At the RPBE level, the Ge_2Si≡Ge• defect near the interface of SiO2 on unstrained Si0.25Ge0.75(001) (0.5 Å into the Si0.25Ge0.75 from interface 2, total charge 0, reaction: Ge• + HCl → Ge-Cl + H) (remark: one path at one site in one model; a route with other bond changes is lower; not checked against measurements) shows an ETS relative to neutral DB + HCl(g) of 1.80 eV.
According to r2SCAN+rVV10, w-Zn0.67Mg0.33O with 4.17% Se on the anion sublattice (unstressed, disorder represented by a single Zn32Mg16O46Se2 quasirandom cell) (remark: not checked against measurements) has an electromechanical coupling factor kt² of 13.4 %.
At the HSE level, the Mg-C pair (Mg_Zr–C_O) in baddeleyite (zirconium dioxide) (most favourable atomic arrangement for each defect charge) (remark: the supercell may bias an open shell's anisotropy; not checked against measurements) shows a lowest eigenvalue of the elastic dipole tensor in charge state 0 (positive for lattice expansion) of -4.4 eV, an intermediate eigenvalue of the elastic dipole tensor in charge state 0 (positive for lattice expansion) of -1.4 eV and a largest principal value of the elastic dipole tensor in charge state 0 (positive for lattice expansion) of 6.4 eV.
At the r2SCAN+rVV10 level, the reaction O-H* + HfCl4 → O-HfCl3* + HCl (first ligand exchange) on hydroxylated m-HfO2(-111) surface with 2.3 nm⁻² terminal OH, 2.3 nm⁻² bridging OH and 2.3 nm⁻² H2O (A_cell = 1.31 nm²) (remark: this method missed its lab check on barriers; a higher saddle may lie on the way; other bonds change too; the products lie above the transition state; the saddle covers only part of the step; the saddle may be that of another motion) shows a forward barrier from the adsorbed state of 0.74 eV and an energy of the transition state with respect to the infinitely separated reactants of -2.15 eV.
According to r2SCAN on r2SCAN+rVV10 geometries, a surface O atom (bonded to 2 Al, and to Zr of the adsorbate; 0.1 Å above the adsorbate-free surface's top heavy atom; one of 2 alike) beside the adsorbed product of the step O-H* + O-Zr(C5H5)(NMe2)2* → (O)2Zr(C5H5)(NMe2)* + HNMe2 (earlier: ZrCp(NMe2)3 binds at O-H and loses NMe2 as HNMe2) on hydroxylated α-Al2O3(0001), with 15.3 bridging OH per nm² (coverage 0.73 per nm²) (remark: the product may have lower forms) has a Bader charge on O in the ground state of -1.44 e, a Bader charge of O with the core hole (hole charge included) of -0.86 e and a difference between the highest and lowest initial-state O 1s shifts of like atoms of 0.26 eV.
At the PBEsol ΔSCF on r2SCAN+rVV10 geometries level, a surface In atom (bonded to 5 O, and to Cl of the adsorbate; 0.9 Å below the adsorbate-free surface's top heavy atom; one of 2 alike) beside reacted BCl3 (split into BCl2 (on O) and Cl (on In)) on bare (111) surface of cubic bixbyite In2O3 (adsorbed at a surface density of 0.56 × 10¹⁴ per cm²) (remark: its lab check passed, but had no case like this; its calibration, in a metal, may not carry over; other products may be lower) shows an In 3d5/2 binding energy (referenced to the vacuum level of the adsorbate-free surface, calibrated to one measured line) of 449.57 eV.
At the r2SCAN+rVV10 level, the reaction Hf(NMe2)4 → Hf(NMe2)3* + NMe2* (dissociative adsorption) on pristine Ta(110) surface (in-plane supercell area 1.23 nm²) (remark: not checked against measurements) shows a ΔE_ads before reaction (negative if bound) of -3.52 eV, a reaction energy relative to the separated reactants of -3.16 eV and a reaction energy at the most stable site found, from separated reactants to product of -3.77 eV.
At the HSE06 on r2SCAN geometries level, an H atom (neighbours In at 1.80 Å (which has 4 O), In at 2.12 Å (5 O); nearest O at 2.27 and 2.66 Å) at an O vacancy with one H 3.1 Å away (charge -1; as H on metal; the missing O was bonded to 4 In; the metals nearest to the vacant site are In at 1.7 Å, In at 1.9 Å, In at 2.2 Å, In at 3.1 Å and In at 3.7 Å) in amorphous indium gallium zinc oxide with an atomic ratio of In:Ga:Zn = 10:1:1 (remark: such values missed their lab check, which had only other elements; a learned potential made the glass; it may ionize in a larger cell; metals trap two of the electrons, and in HSE06 such forms are almost never as stable as charge +1) shows an electric quadrupole coupling constant C_Q of the ²H nucleus of 0.066 MHz and an asymmetry parameter η of the electric field gradient tensor of 0.09.
According to r2SCAN+rVV10//rev-vdW-DF2, the reaction Al(C2H5)2(EtCp)* → Al(C2H5)(EtCp)* + C2H5* on Al-terminated Ni2Al3(10-11) (remark: the same calculation in rev-vdW-DF2 missed its lab check; an adsorbate's ring lies on the surface, and has nearly left its metal) has an activation energy from the adsorbed reactant of 0.83 eV.
At the r2SCAN ΔSCF on r2SCAN+rVV10 geometries level, a surface N atom (bonded to H and Ta; 1.7 Å above the adsorbate-free surface's top heavy atom) beside reacted H2Se (split into HSe (on Ta) and H (on N)) on bare cubic TaN(100), distorted (coverage 0.65 per nm²) (remark: its lab check passed, but had no case like this; the thin slab distorts; the surface is metastable, as it has a lower form; the slab is probably too thin, so it may be 0.4 eV off; other products may be lower) shows a N 1s core-level binding energy (CLBE, Fermi-level reference, aligned to one measured peak) of 396.93 eV, a ΔBE(N 1s) vs. the substrate peak of -1.50 eV, an initial-state component of the N 1s binding energy shift with respect to the substrate line of -2.13 eV and a N 1s core-level shift from the substrate line (final-state part only) of 0.63 eV.
According to r²SCAN, a Na interstitial (Na_i) in ZB indium phosphide (charge state +1) has an interatomic separation r(Na-P) for the 4 P atoms closest to Na of 2.63 angstrom, a Na–P stretching force constant for the 4 nearest P neighbors of 3.1 eV/Å², an interatomic separation r(Na-In) for the 6 In atoms closest to Na of 3.08 angstrom and a Na–In stretching force constant for the 6 nearest In neighbors of 1.4 eV/Å².
At the GGA-PBEsol level, an NbOI2-type monolayer of TaOClI (Cl above, I below) (initialized with a polar distortion and relaxed) (remark: not checked against measurements; it has no polar well) shows a M–O chain-axis lattice parameter of 3.851 angstrom, a lattice parameter along the halogen-bridged axis of 7.061 angstrom, a geometric thickness (between the outermost planes of atomic centers) of 4.22 angstrom, a dimerization amplitude Δd, long minus short M–M distance across the halogen bridges of 1.079 angstrom and an electric potential of the vacuum above relative to the vacuum below of -0.978 V.
At the GGA-PBEsol level, a lone Pt adatom on 3% biaxially compressed Mo(110) (remark: the same calculation in r2SCAN+rVV10 missed its lab check on metal adatoms) shows an energy change on adsorbing an isolated atom on the surface (negative if bound) of -6.872 eV.
According to rev-vdW-DF2, SiH3CH3* → CH3* + SiH3* on Si-precovered (14.4 nm⁻²) Ru/Si-terminated CsCl-type RuSi(110) (slab cell with a surface area of 0.97 nm²) has a dTS(C-Si), breaking bond of 2.25 angstrom, a magnitude of the TS imaginary frequency with the slab atoms held fixed of 297 1/cm, a net Bader charge of the adsorbate at the transition state of -0.24 e and a zero-point energy correction to the forward activation energy of -0.05 eV.
At the rev-vdW-DF2 level, the elementary step CH3CH2I* → CH3CHI* + H* on Cl-covered Ir(111) with 7.8 preadsorbed Cl atoms per nm² (slab cell with a surface area of 1.03 nm²) (remark: this method missed its lab check on clean surfaces' barriers; the barrier may be too high, as the path starts above the reactants' lowest state; the layer rearranges into a higher form than its reference, and a lower one may exist; the search may have missed a lower arrangement of the layer) shows an activation energy from the adsorbed reactant of 1.50 eV, an activation energy of the reverse reaction from the separately adsorbed products of 0.79 eV, an Ea,app (from the gas-phase reactant) of 1.03 eV and a change in apparent activation energy relative to the clean surface, both measured from the gas phase of 1.40 eV.
At the transition-state theory with Eckart tunneling on ωB97M-V//ωB97X-D3(BJ) level, the gas-phase ligand exchange Mo(CH2CHCH2)Cp(CO)2 + SiH3N(CH3)2 → Mo(N(CH3)2)Cp(CO)2 + SiH3CH2CHCH2 (remark: not checked against measurements; a lower saddle may exist) shows a common logarithm of the high-pressure limiting rate coefficient in cm³ molecule⁻¹ s⁻¹ at 100 °C of -43.7, a common logarithm of the high-pressure limiting rate coefficient in cm³ molecule⁻¹ s⁻¹ at 200 °C of -38.1, a common logarithm of the high-pressure limiting rate coefficient in cm³ molecule⁻¹ s⁻¹ at 300 °C of -34.3 and a common logarithm of the high-pressure limiting rate coefficient in cm³ molecule⁻¹ s⁻¹ at 400 °C of -31.7.
At the r2SCAN+rVV10 level, the etch step *TiCl + HF(g) → *TiCl-F + H (on 1 O) (HF splitting its H-F bond) on chlorinated rutile TiO2(110), with 2.6 terminal Cl and 2.6 bridging Cl per nm² (1.15 nm² cell) (remark: not checked against measurements; includes the strain of a crowded layer; other bonds change too; sensitive to the slab's thickness; the product isn't quite the equation's) shows a reaction energy from the separated reactants to the product of -1.27 eV.
At the rev-vdW-DF2//r2SCAN+rVV10 level, SiH2I2 adsorbed on a free monolayer of WSe2 (coverage 0.66 per nm², intact) (remark: not checked against measurements) shows an adsorption energy E_ads (negative = exothermic) of -0.41 eV.
At the r²SCAN level, the N-Ge pair (N_O–Ge_Y) in cubic yttria (charge +3, C1 symmetry, local vibrational mode: the highest of 2, mainly a stretch of O-N) (remark: its lab check passed, but had no case like this) shows a harmonic wavenumber of 1078 1/cm, a harmonic frequency ω with nitrogen-15 substituted for the defect's nitrogen-14 atom of 1060 1/cm and a harmonic vibrational frequency with ¹⁸O substituted for ¹⁶O at an O site 1.37 Å from the defect N atom of 1049 1/cm.
At the LAK on r2SCAN geometries level, an In atom (bonded to 6 O at 2.07 to 2.44 Å) in amorphous indium gallium zinc oxide with an atomic ratio of In:Ga:Zn = 1:1:2 (pristine structure from quench run 7) (remark: such values missed their lab check, which had only other elements; a learned potential made the glass) shows a ¹¹⁵In NMR quadrupolar coupling parameter C_Q of 243 MHz.
According to LAK on r2SCAN geometries, an O atom (bonded to 2 Ga and 1 Zn at 1.78 to 2.22 Å) in amorphous indium gallium zinc oxide with an atomic ratio of In:Ga:Zn = 1:4:1 (pristine structure from quench run 5) (remark: such values missed their lab check; a learned potential made the glass) has a ¹⁷O quadrupole coupling constant (C_Q) of 4.87 MHz.
According to RPBE, an isolated Pd adatom on Os(0001) (remark: the same calculation in r2SCAN+rVV10 missed its lab check on metal adatoms) has an energy change on adsorbing an isolated atom on the surface (negative if bound) of -3.359 eV.
At the DD-r2SCAN level, a Nb dopant on a Ga site (Nb_Ga) in zinc-blende gallium phosphide (total magnetization (μB): 1 for q = +1, 2 for q = 0) shows a configuration coordinate displacement ΔQ for the +1/0 transition of 1.11 amu^½ Å and a ΔR_max between charge states +1 and 0 of 0.04 angstrom.
According to DD-PBE0 on r2SCAN geometries, an extra Co atom in amorphous Al2SiO5 (charge 0, mean over cells' lowest sites) (remark: not checked against measurements; a learned potential made the glass) has an E_sol vs. isolated Co atom of -0.36 eV.